{"formula": "(100) IrP2 surface", "sg": "P21/c, #14", "case": "P termination above Ir", "xc": "r2SCAN meta-GGA", "Δz of surface P (positive away from the slab center) [Å]": -0.17}
{"formula": "(010) B33 PtHf surface", "sg": "Cmcm, #63", "case": "Pt termination above Hf", "xc": "r2SCAN meta-GGA", "Δz of surface Pt (positive away from the slab center) [Å]": -0.14}
{"formula": "(100) VHfF6 surface", "sg": "Fm-3m, #225", "case": "half a plane of F termination above HfVF4, 2 F and HfVF4", "xc": "r2SCAN+U", "Δz of surface F (positive away from the slab center) [Å]": -0.01}
{"formula": "(001) Ti3O5 surface", "sg": "C2/m, #12", "case": "O termination above Ti", "xc": "r2SCAN+U", "Δz of surface O (positive away from the slab center) [Å]": -0.05}
{"formula": "(001) MgSrP3O2N5 surface", "sg": "P21/c, #14", "case": "P termination above 2 N", "xc": "r2SCAN meta-GGA", "Δz of surface P (positive away from the slab center) [Å]": -0.30}
{"formula": "Y2Pt3CuSi4", "sg": "P-4m2", "case": "(112) surface, ending in PtSi over Y2PtCuSi2", "xc": "r2SCAN meta-GGA", "Δz of surface Si (positive away from the slab center) [Å]": -0.17, "Δz of surface Pt (positive away from the slab center) [Å]": -0.26}
{"formula": "(100) B2 RuTa surface", "case": "half a plane of Ru termination above Ta", "xc": "r2SCAN meta-GGA", "Δz of surface Ru (positive away from the slab center) [Å]": -0.32}
{"formula": "Ga2CrMoO6", "sg": "C2/c", "case": "(110) surface, ending in O over Cr", "xc": "r2SCAN+U", "Δz of surface O (positive away from the slab center) [Å]": -0.02}